[SCAN] TiMoTe₄ (P2₁/m, #11): DOS within ~0.4 eV of EF = 0.386 states/eV per atom
[r2SCAN] NbWMo2S8 (Imm2), +3% biaxial strain in the (010) plane, other dimensions held: DOS within ~0.4 eV of EF = 0.212 states/eV per atom
[LDA] ordered FeTa₂S₂.₅Se₂.₅ (Cm, #8), AFM, alternating (001) planes: DOS within ~0.4 eV of EF = 0.429 states/eV per atom, largest local magnetic moment (spin contribution) = 0.001 μ_B
[LDA] Tl₂Pb₂CuO₆ (I4/mmm, #139): DOS within ~0.4 eV of EF = 0.090 states/eV per atom
[LDA] Ta₂W₃Ge₅Si₅ (Cm, #8), -3.6% [010] uniaxial strain: DOS within ~0.4 eV of EF = 0.264 states/eV per atom
[r2SCAN] hafnium monosilicide (HfSi) (Cmcm, #63): DOS within ~0.4 eV of EF = 0.305 states/eV per atom
[PBE] IrPt₇Si₈ (Pm, #6), (100) plane strained biaxially by +3%: DOS within ~0.4 eV of EF = 0.283 states/eV per atom, strain energy Es = 24.89 meV per atom, mean biaxial stress (tension positive) = 8.145 GPa
[PBEsol] Co₂Ni₃Si₁₀ (Immm, #71), (001) plane strained biaxially by +1%: DOS within ~0.4 eV of EF = 0.187 states/eV per atom, strain energy Es = 2.639 meV per atom, mean biaxial stress (tension positive) = 3.216 GPa
[PBE] CaMgFe4O8 (R3m): DOS within ~0.4 eV of EF = 0.457 states/eV per atom, spin polarization near EF = -19.02 %, largest local magnetic moment (spin contribution) = 3.483 μ_B
[PBEsol] HfTi3Se5O3 (Pmm2): DOS within ~0.4 eV of EF = 0.270 states/eV per atom
[r2SCAN] SiWO₅ (Pmmm, #47), under 8 GPa: DOS within ~0.4 eV of EF = 0.225 states/eV per atom
[revPBE] PtRh₂Ni₃Al₆ (Pmm2, #25): DOS within ~0.4 eV of EF = 0.449 states/eV per atom
[r2SCAN] W₂Mo₅N₇ (P-6m2, #187): DOS within ~0.4 eV of EF = 0.547 states/eV per atom
[LDA+U] Li₄CoF₇ (F-43m, #216) (remark: doubtful: the cell's symmetry or starting geometry may have kept it from a lower structure): DOS within ~0.4 eV of EF = 0.319 states/eV per atom, spin polarization near EF = -100 %
[PBE] MgSn₂O₃ (Cmc2₁, #36), using the MgZn₂O₃ cell parameters: DOS within ~0.4 eV of EF = 0.178 states/eV per atom
[r2SCAN+D4] Li₄C₂N₃F₃ (P-62m, #189) (remark: doubtful): DOS within ~0.4 eV of EF = 0.366 states/eV per atom
[PBEsol] ZnNiFe₄O₈ (R3m, #160) (remark: doubtful: the cells may be in different spin or electronic states, so their differences needn't come from the stated change): DOS within ~0.4 eV of EF = 0.636 states/eV per atom, spin polarization near EF = -93.19 %, largest local magnetic moment (spin contribution) = 3.363 μ_B
[PBE+rVV10L] MoMnCdAl9 (P-6m2): DOS within ~0.4 eV of EF = 0.490 states/eV per atom, spin polarization near EF = -12.74 %, largest local magnetic moment (spin contribution) = 1.288 μ_B
[PBEsol] NbMoN₂ (Cm, #8), +2% (001) biaxial strain, out-of-plane dimension fixed: DOS within ~0.4 eV of EF = 0.395 states/eV per atom, strain energy Es = 20.46 meV per atom, mean biaxial stress (tension positive) = 15.97 GPa
[LDA (VWN)] Fe₂PBr (P4mm, #99), nonmagnetic calculation: DOS within ~0.4 eV of EF = 0.896 states/eV per atom
[PBEsol] HfSnZr₂O₆Te₂ (Fmm2, #42) (remark: doubtful): DOS within ~0.4 eV of EF = 0.143 states/eV per atom
[PBEsol] Ba₂CuCrF₈ (Fmmm, #69) (remark: doubtful): DOS within ~0.4 eV of EF = 0.405 states/eV per atom, spin polarization near EF = 50.97 %
[r2SCAN+D3(BJ)] MoTe2 (P21/m), +1% uniaxial strain along [010], other dimensions held: DOS within ~0.4 eV of EF = 0.303 states/eV per atom, strain energy Es = 0.815 meV per atom, axial stress under uniaxial loading (tensile positive) = 1.196 GPa
[vdW-DF-cx] Ti5Mo2C3N4 (Imm2), +3% biaxial strain in the (100) plane (remark: doubtful: the average over energy may be far from the value at the Fermi level itself, and can even change the other way): DOS within ~0.4 eV of EF = 0.441 states/eV per atom
[revTPSS] Zr₃Ti₂Ge₃ (P6₃/mcm, #193): DOS within ~0.4 eV of EF = 0.577 states/eV per atom
[PBEsol] Pt₅Pd₂NiSi₈ (Pm, #6), +1.2% [010] uniaxial strain: DOS within ~0.4 eV of EF = 0.277 states/eV per atom
[r2SCAN] thorium dodecaboride (ThB₁₂) (Fm-3m, #225), (111) plane strained biaxially by +2.4%: DOS within ~0.4 eV of EF = 0.129 states/eV per atom, strain energy Es = 17.81 meV per atom, mean biaxial stress (tension positive) = 13.41 GPa
[LDA] MnP-type NiSi (Pnma): DOS within ~0.4 eV of EF = 0.256 states/eV per atom
[LDA] Ti12In2GaSn (P-6m2): DOS within ~0.4 eV of EF = 1.161 states/eV per atom
[PBEsol] Si5C7 (Cm), +1% biaxial strain in the (010) plane, other dimensions held: DOS within ~0.4 eV of EF = 0.102 states/eV per atom, strain energy Es = 2.767 meV per atom, mean biaxial stress (tension positive) = 4.037 GPa
[RPBE] SbGa5As6 (P31m): DOS within ~0.4 eV of EF = 0.168 states/eV per atom
[PBE+D3] Ga₃B₃N₅Sb (P3m1, #156): DOS within ~0.4 eV of EF = 0.092 states/eV per atom